Calculated properties

HSEsol predicts that the (11-20) facet of Cd3Hg2Se5 (space group R3m) (thickness t = 8.6 Å) has a calculated smallest direct gap of 1.685 eV.

HSEsol predicts that a (010) film of In5P4Sb (about 11 Å thick ({110} on the underlying cubic axes)) has a calculated smallest direct gap of 1.060 eV.